Calculated properties

r2SCAN on r2SCAN+rVV10 geometries gives a surface Zr atom (bonded to 6 O, and to N of the adsorbate; 1.2 Å below the adsorbate-free surface's top heavy atom) beside the adsorbed product of the step O-Zr(C5H5)(NMe2)2* → O-Zr(C5H5)(NMeCH2)* + HNMe2 (earlier: ZrCp(NMe2)3 binds at O-H and loses NMe2 as HNMe2) on hydroxylated monoclinic ZrO2(-111), with 4.5 bridging OH per nm² (coverage 0.75 per nm²) (remark: the product may have lower forms; less sure, as electrons probably drifted into a level that the hole pulls down) a Bader atomic charge q(Zr) in the core-hole final state, hole charge counted of 2.64 e.